DFT results

[PBEsol] Ti4IrPt (space group P4/mmm): bulk modulus B = 186 GPa
[PET-OMat-S (machine-learned potential)] CsZnP (space group P63/mmc): bulk modulus B = 32 GPa
[PBEsol] trigonal BaMgPH (space group P3m1): bulk modulus B = 43 GPa
[PBEsol] SrLaAg2Ga2 (space group P-3m1): bulk modulus B = 48 GPa